Crystal, Space group, System, Theory, p-type DOS effective mass md* at the G₀W₀ level [m₀]
BaTe₃, P4̄2₁m, -, "G0W0@r2SCAN, with spin-orbit coupling where it matters, at 300 K", 4.18
SnCdAg₂Te₄, I4̄2m, -, "G0W0@r2SCAN, with spin-orbit coupling where it matters, at 300 K", 0.36
InAlN2, Pna21, -, "G0W0@r2SCAN, with spin-orbit coupling where it matters, at 300 K", 2.61
TaGa₃Sr₃Si₂O₁₄, P321, -, "G0W0@r2SCAN, with spin-orbit coupling where it matters, at 300 K", 7.60
Mg₂CaP₂, P3̄m1, -, "G0W0@r2SCAN, with spin-orbit coupling where it matters, at 300 K", 0.68
HgAg₂GeTe₂Se₂, C2, -, "G0W0@r2SCAN, with spin-orbit coupling where it matters, at 300 K", 0.43
YBO₃, R3̄c, -, "G0W0@r2SCAN, with spin-orbit coupling where it matters, at 300 K", 6.46
Hf₂Y₂O₇ pyrochlore, -, -, "G0W0@r2SCAN, with spin-orbit coupling where it matters, at 300 K", 1.84
BaSbO₂Br, Cmcm, -, "G0W0@r2SCAN, with spin-orbit coupling where it matters, at 300 K", 5.58
HfGeO4, I41/a, -, "G0W0@r2SCAN, with spin-orbit coupling where it matters, at 300 K", 6.77
ZnBeSi₂P₄, I4̄, "start: r²SCAN, carriers: holes", "G0W0@r2SCAN, with spin-orbit coupling where it matters, at 300 K", 1.08
CdSiAsP, Cc, "start: r²SCAN, carriers: holes", "G0W0@r2SCAN, with spin-orbit coupling where it matters, at 300 K", 0.37
In₂CaP₂, P6₃/mmc, -, "G0W0@r2SCAN, with spin-orbit coupling where it matters, at 300 K", 0.46
AgMg2GaS4, I-42m, -, "G0W0@r2SCAN, with spin-orbit coupling where it matters, at 300 K", 5.59
CaSbO2Cl, P21/m, -, "G0W0@r2SCAN, with spin-orbit coupling where it matters, at 300 K", 2.12
ZnAl2GeN4, I-42m, -, "G0W0@r2SCAN, with spin-orbit coupling where it matters, at 300 K", 3.92
kesterite ZnAg₂GeS₄, -, -, "G0W0@r2SCAN, with spin-orbit coupling where it matters, at 300 K", 1.06
Ag3InGa2Se6, I-4, -, "G0W0@r2SCAN, with spin-orbit coupling where it matters, at 300 K", 0.60
SnLi₂GeS₄, I4̄2m, -, "G0W0@r2SCAN, with spin-orbit coupling where it matters, at 300 K", 1.45
HfCdO₃, Pnma, -, "G0W0@r2SCAN, with spin-orbit coupling where it matters, at 300 K", 8.90
RhBiTe, P2₁3, "start: HSE06, carriers: holes", "G0W0@HSE06, with spin-orbit coupling where it matters, at 300 K", 1.22
Zn₂CaP₂, P3̄m1, -, "G0W0@r2SCAN, with spin-orbit coupling where it matters, at 300 K", 0.52
BaTeS3, Pnma, -, "G0W0@r2SCAN, with spin-orbit coupling where it matters, at 300 K", 2.72
Cd2TeSe, P-4m2, -, "G0W0@r2SCAN, with spin-orbit coupling where it matters, at 300 K", 0.46